Calculated properties

Compound, Space group, System, Method, Remark, Result
orthorhombic Al4Se4TeS, Pmm2, +1.5% isotropic strain within the (100) plane, DFT (r2SCAN), -, hole eff. mass (directional harmonic avg.) 1.613 m₀; strain energy Es 2.506 meV per atom; average in-plane stress (σxx + σyy)/2 (tensile > 0) 0.975 GPa
monoclinic SnGe3O8, C2/m, -, mBJ, -, hole eff. mass (directional harmonic avg.) 1.696 m₀
tetragonal MgLi2SiTe4, I-42m, -, DFT (PBEsol), doubtful, hole eff. mass (directional harmonic avg.) 0.996 m₀
Cs2PbZn2S4, C2/m, "+1.6% biaxial strain in the (001) plane, other dimensions held", DFT (r2SCAN), -, hole eff. mass (directional harmonic avg.) 1.238 m₀; median photon energy hν for optical transitions 5.582 eV; strain energy Es 2.887 meV per atom; average in-plane stress (σxx + σyy)/2 (tensile > 0) 1.150 GPa